DFT results

We ran hybrid DFT (HSE06) on As on Si's site next to interstitial Cl in diamond cubic Si (Fd-3m) (net spin 0 μB at charge +2 and 1 μB at charge +1) (remark: one charge is never the lowest (negative U); the pair isn't bound at some charges; from an extrapolated curve; such barriers missed their lab check, and real ones can be far lower) and found that its classical h⁺ capture barrier (CCD curve crossing, q_initial = +1) is 0.08 eV.

We ran DD-r2SCAN on Si substituting for Hf in ordered Hf0.5Zr0.5O2 (Pc) (total magnetic moment 1 μB for q = +1 and 0 μB for q = 0) (remark: it has rearranged away from the named sites; the host also self-traps holes; from an extrapolated curve; such barriers missed their lab check, and real ones can be far lower) and found that its classical h⁺ capture barrier (CCD curve crossing, q_initial = 0) is 0.00 eV and its Marcus hole-capture barrier, q = 0 is 0.00 eV.

We ran DD-r2SCAN on an O-site vacancy in rutile GeO2 (P4_2/mnm) (total magnetic moment 0 μB for q = +2 and 1 μB for q = +1) (remark: one charge is never the lowest (negative U); from an extrapolated curve; such barriers missed their lab check, and real ones can be far lower) and found that its classical electron capture barrier at charge +2 from the configuration coordinate diagram is 0.02 eV, its E_b (Marcus), electron capture, q = +2 is 0.01 eV and its Marcus hole-capture barrier, q = +1 is 0.73 eV.

When Al substituting for Zn neighboring a Zn-site vacancy in InGaZnO4 (P2/m) (ordered cation arrangement, net magnetization 1 μB (q = 0), 0 μB (q = -1)) is calculated with hybrid DFT (HSE06) (remark: one charge is never the lowest (negative U); the carrier changes its orbital on the way; such barriers missed their lab check, and real ones can be far lower), the classical electron capture barrier at charge 0 from the configuration coordinate diagram is 0.11 eV, the E_b (Marcus), electron capture, q = 0 is 0.25 eV and the Marcus hole-capture barrier, q = -1 is 0.02 eV.

When S on O's site next to interstitial H in monoclinic HfO2 (P21/c) (on the O site with 3 Hf neighbours at a mean 2.08 Å, net spin 1 μB at charge +2 and 0 μB at charge +1) is calculated with DD-r2SCAN (remark: it has rearranged away from the named sites; one charge is never the lowest (negative U); the host also self-traps holes; such barriers missed their lab check, and real ones can be far lower), the classical h⁺ capture barrier (CCD curve crossing, q_initial = +1) is 0.14 eV and the Marcus hole-capture barrier, q = +1 is 0.04 eV.

We ran HISS on a Si-on-C antisite neighboring O at an interstitial site in 4H-SiC (P6_3mc) (C(h) site, total magnetization 1 μ_B (q = -1) and 0 μ_B (q = -2)) (remark: one charge is never the lowest (negative U); such barriers missed their lab check, and real ones can be far lower) and found that its classical electron capture barrier at charge -1 from the configuration coordinate diagram is 0.01 eV, its E_b (Marcus), electron capture, q = -1 is 0.01 eV and its Marcus hole-capture barrier, q = -2 is 0.87 eV.

When H at an interstitial site in rutile TiO2 (total magnetic moment 0 μB for q = +1 and 1 μB for q = 0) is calculated with HISS (remark: depends on the cell's size; from an extrapolated curve; such barriers missed their lab check, and real ones can be far lower), the classical electron capture barrier at charge +1 from the configuration coordinate diagram is 0.05 eV and the E_b (Marcus), electron capture, q = +1 is 0.04 eV.

When Zn substituting for Y in cubic Y2O3 (Y site type: 6 × O at mean 2.28 Å, spin polarization 1 μB at q = 0 and 0 μB at q = -1) is calculated with DFT (r2SCAN) (remark: the same atoms are lower as another defect; such barriers missed their lab check, and real ones can be far lower), the classical electron capture barrier at charge 0 from the configuration coordinate diagram is 2.38 eV.

We ran DD-r2SCAN on Ag on Ga's site in CuAu-I ordered InGaAs2 (P-4m2) (net spin 1 μB at charge -1 and 0 μB at charge -2) (remark: from an extrapolated curve; such barriers missed their lab check, and real ones can be far lower) and found that its classical h⁺ capture barrier (CCD curve crossing, q_initial = -2) is 0.65 eV.

When a Ca-site vacancy in cubic CaF2 (total magnetic moment 1 μB for q = +1 and 0 μB for q = 0) is calculated with HISS (remark: one vibration describes it poorly; from an extrapolated curve; such barriers missed their lab check, and real ones can be far lower), the classical h⁺ capture barrier (CCD curve crossing, q_initial = 0) is 0.07 eV and the Marcus hole-capture barrier, q = 0 is 0.16 eV.

When Ga substituting for Zn neighboring an O-site vacancy in ZnO (net spin moment: 0 μB for charge +3, 1 μB for charge +2, metastable defect configuration for charge +3) is calculated with HISS (remark: one charge is never the lowest (negative U); the pair isn't bound at some charges; from an extrapolated curve; such barriers missed their lab check, and real ones can be far lower), the classical electron capture barrier at charge +3 from the configuration coordinate diagram is 0.04 eV, the E_b (Marcus), electron capture, q = +3 is 0.02 eV and the Marcus hole-capture barrier, q = +2 is 0.02 eV.

When Au substituting for Al in alpha-Al2O3 (R-3c) (total magnetic moment 2 μB for q = 0 and 1 μB for q = -1) is calculated with DD-r2SCAN (remark: such barriers missed their lab check, and real ones can be far lower), the classical h⁺ capture barrier (CCD curve crossing, q_initial = -1) is 2.39 eV and the Marcus hole-capture barrier, q = -1 is 1.65 eV.

We ran hybrid DFT (HSE06) on P substituting for O in β-Ga2O3 (C2/m) (at the O site with 3 Ga neighbors (average distance 1.91 Å), spin moment 1 μB in the +2 charge state and 0 μB in the +1 charge state, with the +1 charge state in a metastable structure) (remark: one charge is never the lowest (negative U); such barriers missed their lab check, and real ones can be far lower) and found that its classical electron capture barrier at charge +2 from the configuration coordinate diagram is 0.18 eV and its E_b (Marcus), electron capture, q = +2 is 0.18 eV.

When Cr substituting for La in hexagonal La2O3 (P-3m1) (total magnetic moment 0 μB for q = +3 and 1 μB for q = +2) is calculated with HISS (remark: a lower electronic state was found; the host also self-traps holes; such barriers missed their lab check, and real ones can be far lower), the classical h⁺ capture barrier (CCD curve crossing, q_initial = +2) is 0.03 eV and the Marcus hole-capture barrier, q = +2 is 0.02 eV.

When Co substituting for Sn in tetragonal rutile SnO2 (total magnetic moment 2 μB for q = +1 and 1 μB for q = 0) is calculated with hybrid DFT (HSE06) (remark: the spin is unsure; such barriers missed their lab check, and real ones can be far lower), the classical electron capture barrier at charge +1 from the configuration coordinate diagram is 1.77 eV, the E_b (Marcus), electron capture, q = +1 is 2.12 eV, the classical h⁺ capture barrier (CCD curve crossing, q_initial = 0) is 0.08 eV and the Marcus hole-capture barrier, q = 0 is 0.08 eV.

When Cu at an interstitial site in zinc blende Si0.5Ge0.5 (chemically ordered alloy, total spin moment of 0 μ_B in the +1 charge state and 1 μ_B in the 0 charge state) is calculated with hybrid DFT (HSE06) (remark: such barriers missed their lab check, and real ones can be far lower), the classical electron capture barrier at charge +1 from the configuration coordinate diagram is 0.97 eV and the E_b (Marcus), electron capture, q = +1 is 0.47 eV.